Q: What does r2SCAN meta-GGA give for HfNiSi$_{3}$ [P2/m] (-0.8% biaxial strain in the (100) plane)?
A: The maximum first-shell Ni–neighbour separation r$_{max}$ is 2.242 angstrom and the out-of-plane strain ε$_{⊥}$ for the (100) orientation is 0.555 %.

Q: What does r2SCAN meta-GGA give for Ti$_{5}$Pd$_{2}$NiSi$_{8}$ [Pm] (-2% biaxial strain in the (001) plane)?
A: The maximum first-shell Ni–neighbour separation r$_{max}$ is 2.446 angstrom and the out-of-plane strain ε$_{⊥}$ for the (001) orientation is 1.763 %.

Q: What does r2SCAN meta-GGA give for La$_{2}$LuNiAl$_{3}$Ge$_{2}$ [Amm2] (+1% uniaxial strain along [010])?
A: The maximum first-shell Ni–neighbour separation r$_{max}$ is 3.001 angstrom and the average lateral strain is -0.319 %.

Task: estimate the r2SCAN meta-GGA result for wolframite-type NiWO$_{4}$ (at 4 GPa).
Answer: maximum first-shell Ni–neighbour separation r$_{max}$ 2.043 angstrom and volumetric change -2.152 %

Q: What does r2SCAN meta-GGA give for W$_{2}$Ru$_{5}$Ni [Amm2] (+1% biaxial strain in the (001) plane)?
A: The maximum first-shell Ni–neighbour separation r$_{max}$ is 2.748 angstrom and the out-of-plane strain ε$_{⊥}$ for the (001) orientation is -0.753 %.

Task: estimate the r2SCAN meta-GGA result for Ir$_{2}$NiCuAl$_{6}$ [Amm2] (at 2.5 GPa).
Answer: maximum first-shell Ni–neighbour separation r$_{max}$ 3.101 angstrom and volumetric change -1.401 %

Task: estimate the HSE06 hybrid DFT result for BaYb$_{2}$NiO$_{5}$ [Immm] (+0.75% uniaxial strain along [001]).
Answer: maximum first-shell Ni–neighbour separation r$_{max}$ 1.859 angstrom and average lateral strain -0.200 %

Q: What does r2SCAN meta-GGA give for ordered Ni$_{4}$Zn$_{2.5}$Hg$_{0.5}$Ge [Cmmm] (+2.4% biaxial strain in the (001) plane)?
A: The maximum first-shell Ni–neighbour separation r$_{max}$ is 3.061 angstrom and the out-of-plane strain ε$_{⊥}$ for the (001) orientation is -3.333 %.

Task: estimate the r2SCAN meta-GGA result for La$_{2}$Ni$_{3}$ [Cmce] (+2% uniaxial strain along [001]).
Answer: maximum first-shell Ni–neighbour separation r$_{max}$ 2.515 angstrom and average lateral strain -0.841 %

Q: What does DFT (PBEsol) give for NbFeIrNi [Pmmm]?
A: The maximum first-shell Ni–neighbour separation r$_{max}$ is 2.652 angstrom.

Task: estimate the r2SCAN meta-GGA result for Nb2NiBi [P21/m] (+1% biaxial strain in the (010) plane).
Answer: maximum first-shell Ni–neighbour separation r$_{max}$ 2.643 angstrom and out-of-plane strain ε$_{⊥}$ for the (010) orientation -1.184 %

Q: What does DFT (PBEsol) give for NiRh$_{7}$Pd$_{2}$ [C2] (+1.6% biaxial strain in the (001) plane)?
A: The maximum first-shell Ni–neighbour separation r$_{max}$ is 2.704 angstrom and the out-of-plane strain ε$_{⊥}$ for the (001) orientation is -1.008 %.

Q: What does r2SCAN meta-GGA give for Mn$_{6}$Fe$_{3}$Co$_{2}$Ni [Cm] (+1.5% biaxial strain in the (001) plane)?
A: The maximum first-shell Ni–neighbour separation r$_{max}$ is 2.492 angstrom and the out-of-plane strain ε$_{⊥}$ for the (001) orientation is -1.219 %.

Task: estimate the r2SCAN meta-GGA result for Ta$_{2}$IrNi$_{8}$ [C2/m] (+1.5% biaxial strain in the (001) plane).
Answer: maximum first-shell Ni–neighbour separation r$_{max}$ 2.691 angstrom and out-of-plane strain ε$_{⊥}$ for the (001) orientation -1.481 %

Q: What does DFT (PBEsol) give for Zn$_{2}$Ni$_{12}$CuAg [Cmmm] (-0.75% biaxial strain in the (001) plane)?
A: The maximum first-shell Ni–neighbour separation r$_{max}$ is 2.621 angstrom and the out-of-plane strain ε$_{⊥}$ for the (001) orientation is 0.675 %.

Task: estimate the r2SCAN meta-GGA result for ordered YNi$_{4}$Si$_{0.5}$Ge$_{0.5}$ [Immm] (+1% biaxial strain in the (001) plane).
Answer: maximum first-shell Ni–neighbour separation r$_{max}$ 2.919 angstrom and out-of-plane strain ε$_{⊥}$ for the (001) orientation -0.766 %

Task: estimate the r2SCAN meta-GGA result for Sc$_{2}$Ni$_{2}$Zn [Immm] (at 6 GPa).
Answer: maximum first-shell Ni–neighbour separation r$_{max}$ 2.762 angstrom and volumetric change -4.657 %

Task: estimate the r2SCAN meta-GGA result for Ni5Sn [Cmmm] (+2% biaxial strain in the (001) plane).
Answer: maximum first-shell Ni–neighbour separation r$_{max}$ 2.667 angstrom and out-of-plane strain ε$_{⊥}$ for the (001) orientation -2.678 %

Q: What does DFT (PBEsol) give for PtCo$_{2}$PdNi$_{4}$ [Pmmm] (-0.5% uniaxial strain along [100])?
A: The maximum first-shell Ni–neighbour separation r$_{max}$ is 2.553 angstrom and the average lateral strain is 0.192 %.

Q: What does DFT (PBEsol) give for FeCo$_{2}$Pt$_{4}$Ni [P2/m] (+0.5% biaxial strain in the (100) plane)?
A: The maximum first-shell Ni–neighbour separation r$_{max}$ is 2.684 angstrom and the out-of-plane strain ε$_{⊥}$ for the (100) orientation is -0.475 %.

Q: What does r2SCAN meta-GGA give for Ni$_{7}$AgIn$_{4}$ [Imm2] (at 2.5 GPa)?
A: The maximum first-shell Ni–neighbour separation r$_{max}$ is 3.003 angstrom and the volumetric change is -1.659 %.

Task: estimate the r2SCAN meta-GGA result for NiAg$_{8}$In$_{5}$ [Amm2].
Answer: maximum first-shell Ni–neighbour separation r$_{max}$ 3.110 angstrom

Q: What does HSE06 hybrid DFT give for orthorhombic BaNiO2 [Cmcm, #63] (biaxial ε∥ = +1.6%, (100) plane)?
A: The maximum first-shell Ni–neighbour separation r$_{max}$ is 1.881 angstrom and the out-of-plane strain ε$_{⊥}$ for the (100) orientation is -0.758 %.

Q: What does r2SCAN meta-GGA give for Ni3Sb2 [Ibam] (+1% biaxial strain in the (001) plane)?
A: The maximum first-shell Ni–neighbour separation r$_{max}$ is 3.185 angstrom and the out-of-plane strain ε$_{⊥}$ for the (001) orientation is -0.808 %.

Task: estimate the DFT (PBEsol) result for Fe$_{2}$Co$_{5}$Ni$_{5}$ [C2/m] (+0.5% biaxial strain in the (010) plane).
Answer: maximum first-shell Ni–neighbour separation r$_{max}$ 2.498 angstrom and out-of-plane strain ε$_{⊥}$ for the (010) orientation -0.586 %

Task: estimate the DFT (PBEsol) result for FeNi$_{2}$B [Pnma] (+0.5% biaxial strain in the (001) plane).
Answer: maximum first-shell Ni–neighbour separation r$_{max}$ 2.016 angstrom and out-of-plane strain ε$_{⊥}$ for the (001) orientation -0.474 %

Q: What does r2SCAN meta-GGA give for CoPt$_{3}$Ni$_{2}$Si$_{3}$ [Imm2] (+1% uniaxial strain along [001])?
A: The maximum first-shell Ni–neighbour separation r$_{max}$ is 2.851 angstrom and the average lateral strain is -0.455 %.

Task: estimate the r2SCAN meta-GGA result for ordered NiGe$_{0.5}$Si$_{0.5}$ [Pmc2$_{1}$].
Answer: maximum first-shell Ni–neighbour separation r$_{max}$ 2.749 angstrom

Task: estimate the r2SCAN meta-GGA result for NiPtBi$_{3}$ [P2$_{1}$/m] (-1.5% uniaxial strain along [001]).
Answer: maximum first-shell Ni–neighbour separation r$_{max}$ 2.910 angstrom

Q: What does r2SCAN meta-GGA give for NiAg$_{5}$In$_{4}$ [C2/m] (+1.2% biaxial strain in the (001) plane)?
A: The maximum first-shell Ni–neighbour separation r$_{max}$ is 2.758 angstrom and the out-of-plane strain ε$_{⊥}$ for the (001) orientation is -1.173 %.

Q: What does HSE06 hybrid DFT give for Li$_{2}$InNiF$_{8}$ [Cmmm] (at 9 GPa)?
A: The maximum first-shell Ni–neighbour separation r$_{max}$ is 1.899 angstrom and the volumetric change is -10.12 %.

Task: estimate the DFT (PBEsol) result for Co$_{4}$NiPt$_{4}$Cu [Cm] (at 3 GPa).
Answer: maximum first-shell Ni–neighbour separation r$_{max}$ 2.762 angstrom and volumetric change -1.206 %